Simulation summary

rev-vdW-DF2 predicts that the dissociation step *CHNH2 → *NH2 + *CH on the (111) facet of Al3Sc terminated by both Al and Sc has a C-N distance in the transition state (breaking bond) of 2.31 Å, a magnitude of the transition state's imaginary frequency (rigid slab) of 258 cm-1, a net Bader charge on the adsorbate in the transition state of -1.88 e and a zero-point correction to the forward barrier of -0.12 eV.

rev-vdW-DF2 predicts that the reaction CN* → C* + N* on Si-terminated TaSi2(10-12) has a C-N distance in the transition state (breaking bond) of 1.88 Å, a magnitude of the transition state's imaginary frequency (rigid slab) of 416 cm-1, a net Bader charge on the adsorbate in the transition state of -2.98 e and a zero-point correction to the forward barrier of -0.05 eV.

rev-vdW-DF2 predicts that CH2N(ads) → CH2(ads) + N(ads) on NiAl(110) with mixed Al/Ni termination has a C-N distance in the transition state (breaking bond) of 2.03 Å, a magnitude of the transition state's imaginary frequency (rigid slab) of 421 cm-1, a net Bader charge on the adsorbate in the transition state of -2.13 e and a zero-point correction to the forward barrier of -0.12 eV.

rev-vdW-DF2 gives the reaction CHNH* → CH* + NH* on Si-terminated hexagonal MoSi2(10-11) (remark: the barrier may be too low, as DFT didn't follow the whole path) a C-N distance in the transition state (breaking bond) of 2.41 Å, a magnitude of the transition state's imaginary frequency (rigid slab) of 205 cm-1, a net Bader charge on the adsorbate in the transition state of -2.06 e and a zero-point correction to the forward barrier of -0.10 eV.

rev-vdW-DF2 predicts that the dissociation step *CNH → *NH + *C on the Al-terminated (110) facet of Al3Ti has a C-N distance in the transition state (breaking bond) of 1.80 Å, a magnitude of the transition state's imaginary frequency (rigid slab) of 381 cm-1, a net Bader charge on the adsorbate in the transition state of -2.89 e and a zero-point correction to the forward barrier of -0.06 eV.

rev-vdW-DF2 predicts that the reaction CH3NH* → CH3* + NH* on Sc/Si-terminated ScSi(010) (axes c < a < b) has a C-N distance in the transition state (breaking bond) of 2.16 Å, a magnitude of the transition state's imaginary frequency (rigid slab) of 512 cm-1, a net Bader charge on the adsorbate in the transition state of -1.14 e and a zero-point correction to the forward barrier of -0.15 eV.

rev-vdW-DF2 predicts that the elementary step CH3NH2* → CH3* + NH2* over silicon-terminated ZrSi2(021) indexed with c < a < b has a C-N distance in the transition state (breaking bond) of 2.25 Å, a magnitude of the transition state's imaginary frequency (rigid slab) of 542 cm-1, a net Bader charge on the adsorbate in the transition state of -0.51 e and a zero-point correction to the forward barrier of -0.19 eV.

rev-vdW-DF2 predicts that the reaction CH3C(CH)NCHC* → CH3C(CH)N* + CHC* on Si-terminated CoSi2(111) has a C-N distance in the transition state (breaking bond) of 2.53 Å, a magnitude of the transition state's imaginary frequency (rigid slab) of 70 cm-1, a net Bader charge on the adsorbate in the transition state of -2.26 e and a zero-point correction to the forward barrier of -0.11 eV.

rev-vdW-DF2 predicts that the reaction CN* → C* + N* on Rh(111) precovered with 6.0 N per nm² (1.01 nm² cell) (remark: the layer has a lower arrangement that the search missed) has a C-N distance in the transition state (breaking bond) of 1.90 Å, a magnitude of the transition state's imaginary frequency (rigid slab) of 542 cm-1, a net Bader charge on the adsorbate in the transition state of -0.79 e and a zero-point correction to the forward barrier of -0.05 eV.

rev-vdW-DF2 predicts that the reaction CNH2* → NH2* + C* on Co/Si-terminated CoSi(100) has a C-N distance in the transition state (breaking bond) of 2.38 Å, a magnitude of the transition state's imaginary frequency (rigid slab) of 224 cm-1, a net Bader charge on the adsorbate in the transition state of -1.95 e and a zero-point correction to the forward barrier of -0.09 eV.

rev-vdW-DF2 predicts that the reaction CH3CHCHN(CH3)CH3* → N(CH3)2* + CH3CHCH* on Ni/Si-terminated NiSi(111) has a C-N distance in the transition state (breaking bond) of 2.37 Å, a magnitude of the transition state's imaginary frequency (rigid slab) of 235 cm-1, a net Bader charge on the adsorbate in the transition state of -1.72 e and a zero-point correction to the forward barrier of -0.14 eV.

rev-vdW-DF2 gives HCN* → CH* + N* on the Si-terminated Mo5Si3(110) surface a C-N distance in the transition state (breaking bond) of 1.86 Å, a magnitude of the transition state's imaginary frequency (rigid slab) of 482 cm-1, a net Bader charge on the adsorbate in the transition state of -2.07 e and a zero-point correction to the forward barrier of -0.06 eV.

rev-vdW-DF2 gives CH3N* → CH3* + N* on Co(0001) a C-N distance in the transition state (breaking bond) of 1.96 Å, a magnitude of the transition state's imaginary frequency (rigid slab) of 518 cm-1, a net Bader charge on the adsorbate in the transition state of -0.77 e and a zero-point correction to the forward barrier of -0.10 eV.

rev-vdW-DF2 predicts that the reaction CH2NH* → CH2* + NH* on Mo(110) has a C-N distance in the transition state (breaking bond) of 1.96 Å, a magnitude of the transition state's imaginary frequency (rigid slab) of 523 cm-1, a net Bader charge on the adsorbate in the transition state of -1.14 e and a zero-point correction to the forward barrier of -0.09 eV.

rev-vdW-DF2 predicts that CH3NC(CH3)(O)NCH3(a) → CH3NC(CH3)O(a) + CH3N(a) on the ruthenium (10-15) surface has a C-N distance in the transition state (breaking bond) of 1.93 Å, a magnitude of the transition state's imaginary frequency (rigid slab) of 367 cm-1, a net Bader charge on the adsorbate in the transition state of -1.06 e and a zero-point correction to the forward barrier of -0.07 eV.

rev-vdW-DF2 gives the reaction CN* → C* + N* on Si-terminated TiSi(210) (axes b < c < a) a C-N distance in the transition state (breaking bond) of 1.98 Å, a magnitude of the transition state's imaginary frequency (rigid slab) of 479 cm-1, a net Bader charge on the adsorbate in the transition state of -2.59 e and a zero-point correction to the forward barrier of -0.06 eV.

rev-vdW-DF2 gives CH2NH(a) → CH2(a) + NH(a) on the platinum (111) surface a C-N distance in the transition state (breaking bond) of 2.18 Å, a magnitude of the transition state's imaginary frequency (rigid slab) of 537 cm-1, a net Bader charge on the adsorbate in the transition state of -0.34 e and a zero-point correction to the forward barrier of -0.13 eV.

rev-vdW-DF2 gives the reaction CHNH* → CH* + NH* on Si-terminated Mo3Si(110) a C-N distance in the transition state (breaking bond) of 1.99 Å, a magnitude of the transition state's imaginary frequency (rigid slab) of 513 cm-1, a net Bader charge on the adsorbate in the transition state of -1.89 e and a zero-point correction to the forward barrier of -0.09 eV.

rev-vdW-DF2 gives CHNH* → CH* + NH* on Si-terminated IrSi(011) (lattice parameters b < a < c) a C-N distance in the transition state (breaking bond) of 2.24 Å, a magnitude of the transition state's imaginary frequency (rigid slab) of 224 cm-1, a net Bader charge on the adsorbate in the transition state of -1.15 e and a zero-point correction to the forward barrier of -0.10 eV.

rev-vdW-DF2 gives the reaction CH3NH* → CH3* + NH* on Al-terminated RuAl(100) a C-N distance in the transition state (breaking bond) of 2.26 Å, a magnitude of the transition state's imaginary frequency (rigid slab) of 443 cm-1, a net Bader charge on the adsorbate in the transition state of -1.42 e and a zero-point correction to the forward barrier of -0.18 eV.

rev-vdW-DF2 gives the reaction CH2NH2* → CH2* + NH2* on Al-terminated γ-TiAl(110) a C-N distance in the transition state (breaking bond) of 1.93 Å, a magnitude of the transition state's imaginary frequency (rigid slab) of 460 cm-1, a net Bader charge on the adsorbate in the transition state of -1.19 e and a zero-point correction to the forward barrier of -0.14 eV.

rev-vdW-DF2 gives the dissociation of adsorbed CH2NH2 into adsorbed CH2 and NH2 on the Si-terminated NbSi2(10-12) surface a C-N distance in the transition state (breaking bond) of 2.10 Å, a magnitude of the transition state's imaginary frequency (rigid slab) of 380 cm-1, a net Bader charge on the adsorbate in the transition state of -0.86 e and a zero-point correction to the forward barrier of -0.14 eV.

rev-vdW-DF2 predicts that the reaction CH2N* → CH2* + N* on Ni(111) has a C-N distance in the transition state (breaking bond) of 1.90 Å, a magnitude of the transition state's imaginary frequency (rigid slab) of 492 cm-1, a net Bader charge on the adsorbate in the transition state of -0.90 e and a zero-point correction to the forward barrier of -0.12 eV.

rev-vdW-DF2 predicts that CHNH2* → NH2* + CH* on Si-terminated RhSi(011) (MnP type, lattice parameters b < a < c) has a C-N distance in the transition state (breaking bond) of 2.29 Å, a magnitude of the transition state's imaginary frequency (rigid slab) of 306 cm-1, a net Bader charge on the adsorbate in the transition state of -1.29 e and a zero-point correction to the forward barrier of -0.09 eV.

rev-vdW-DF2 gives HCN_ads → CH_ads + N_ads on aluminum-terminated theta-phase CuAl2(001) a C-N distance in the transition state (breaking bond) of 2.21 Å, a magnitude of the transition state's imaginary frequency (rigid slab) of 305 cm-1, a net Bader charge on the adsorbate in the transition state of -3.25 e and a zero-point correction to the forward barrier of -0.06 eV.

rev-vdW-DF2 gives CH3C(N)(O)N* → CH3C(O)N* + N* on Cu(111) a C-N distance in the transition state (breaking bond) of 1.78 Å, a magnitude of the transition state's imaginary frequency (rigid slab) of 351 cm-1, a net Bader charge on the adsorbate in the transition state of -1.75 e and a zero-point correction to the forward barrier of -0.02 eV.

rev-vdW-DF2 gives the reaction CH2C(CH2)NCHC* → CH2C(CH2)N* + CHC* on Ni-terminated δ-Ni2Si(100) (axes b < a < c) a C-N distance in the transition state (breaking bond) of 1.98 Å, a magnitude of the transition state's imaginary frequency (rigid slab) of 347 cm-1, a net Bader charge on the adsorbate in the transition state of -1.50 e and a zero-point correction to the forward barrier of -0.10 eV.

rev-vdW-DF2 predicts that CNH* → NH* + C* on N/Ti-terminated TiN(100) has a C-N distance in the transition state (breaking bond) of 2.27 Å, a magnitude of the transition state's imaginary frequency (rigid slab) of 176 cm-1, a net Bader charge on the adsorbate in the transition state of -0.62 e and a zero-point correction to the forward barrier of -0.11 eV.

rev-vdW-DF2 predicts that the dissociation of adsorbed CHNH2 into adsorbed NH2 and CH on the Al-terminated Al3Ta(110) surface has a C-N distance in the transition state (breaking bond) of 2.14 Å, a magnitude of the transition state's imaginary frequency (rigid slab) of 325 cm-1, a net Bader charge on the adsorbate in the transition state of -1.84 e and a zero-point correction to the forward barrier of -0.11 eV.

rev-vdW-DF2 predicts that CHNH2* → NH2* + CH* on the Si-terminated C49-TiSi2(021) surface (a < c < b) has a C-N distance in the transition state (breaking bond) of 2.03 Å, a magnitude of the transition state's imaginary frequency (rigid slab) of 481 cm-1, a net Bader charge on the adsorbate in the transition state of -1.46 e and a zero-point correction to the forward barrier of -0.11 eV.

rev-vdW-DF2 predicts that the dissociation of adsorbed CCN into adsorbed C2 and adsorbed N on the Ru/Si-terminated (110) surface of CsCl-type RuSi (remark: a much lower path may exist) has a C-N distance in the transition state (breaking bond) of 1.83 Å, a magnitude of the transition state's imaginary frequency (rigid slab) of 529 cm-1, a net Bader charge on the adsorbate in the transition state of -2.78 e and a zero-point correction to the forward barrier of -0.07 eV.

rev-vdW-DF2 gives the reaction CHNH2* → NH2* + CH* on Al/Rh-terminated RhAl(110) a C-N distance in the transition state (breaking bond) of 2.31 Å, a magnitude of the transition state's imaginary frequency (rigid slab) of 237 cm-1, a net Bader charge on the adsorbate in the transition state of -0.93 e and a zero-point correction to the forward barrier of -0.14 eV.